Compound; System; Method; Remark; Result
S substituting for Al at the coincidence interface of Al3Sc(111) with O-terminated α-quartz SiO2(0001); most stable site, one solute atom per 0.87 nm², matched at 3:4 surface cells, rotated by 30°, SiO2 strained by 1.7% and 1.7%; r2SCAN meta-GGA; "an idealized interface, with no sites tried inside the SiO2; the partner has distorted; a lower structure may exist"; "shortest S-Al distance from the solute 2.39 Å; shortest S-Sc distance from the solute 2.67 Å; shortest S-O distance from the solute 2.99 Å; Voronoi volume of the S solute 20.3 Å³"
S substituting for Cu at the coincidence interface of Al-terminated θ-CuAl2(001) with O-terminated α-quartz SiO2(0001); lowest-energy site, one solute atom per 1.08 nm², 3:5 surface unit cell match, twist angle 15°, SiO2 strain 3.5% and -0.4%; r2SCAN meta-GGA; "an idealized interface, with no sites tried inside the SiO2; the partner has distorted"; "shortest S-Al distance from the solute 2.25 Å; shortest S-O distance from the solute 2.99 Å; Bader charge of the S solute -1.65 e; Voronoi volume of the S solute 19.5 Å³"